According to DFT (r2SCAN), a Zn atom (bonded to 4 O; 3.63 Å from the defect) at an O vacancy holding one H (charge -1; as H on metal; the missing O was bonded to 1 Ga and 2 Zn; nearest metals Ga at 1.6 Å, Zn at 2.4 Å, Zn at 2.8 Å, Zn at 3.3 Å and Ga at 3.3 Å) in a-InGaZnO4 (low density, 5.53 g/cc) (remark: not checked against measurements; a learned potential made the glass; metals trap two of the electrons, and in HSE06 such forms are almost never as stable as charge +1; without the cell's charged background, about 0.2 eV higher per unit of positive charge; with the core hole its sign may differ) has an initial-state contribution to the Zn 1s binding energy shift from the average over Zn atoms in the defect-free film of 0.17 eV and an initial-state contribution to the Zn 1s binding energy shift, referenced to the same atom with no defect present of -0.17 eV.